Simulation summary

formula & space group & method & bulk elastic modulus [GPa] \\
\hline
intermetallic Ca$_{2}$Pd$_{3}$ & Cmce & PET-OMat-S (machine-learned potential) & 68 \\
La5YAg4 & P4/mmm & SevenNet-0 (machine-learned potential) & 44 \\